DFT results

| Compound | Case | Theory | Remark | Hf 4f7/2 core-level binding energy (CLBE, from the surface's pre-adsorption vacuum level, aligned to one measured peak) [eV] |
|---|---|---|---|---|
| hydroxylated monoclinic HfO2(-111) surface (2.3 terminal OH/nm², 2.3 bridging OH/nm²) | surface Hf atom (bonded to 6 O and H, and to C of the adsorbate; 1.6 Å below the adsorbate-free surface's top heavy atom) beside intact adsorbed HfCp2Me2, 0.76 nm⁻² coverage | HSE06 ΔSCF on r2SCAN+rVV10 geometries | its lab check passed, but had no case like this; its calibration, in a metal, may not carry over; less sure for a transition metal in a compound | 21.51 |